Calculated properties

InGaO3(11-20) [P63/mmc] with a ThSe(100) [Fm-3m] overlayer by r2SCAN+rVV10 (remark: this method failed a lab check: work of separation) → work of separation 2.08 J/m2